CaCd₂Sb₂(0001) on a GaS(0001) substrate | r2SCAN+rVV10 | work of separation per unit area 0.272 J/m² | closest atomic contact across the interface 3.08 Å | interface dipole (ID) 0.261 eV
Ti₅Al₂C₃ MAX phase | r²SCAN | mean atomic volume 13.2 Å^3/atom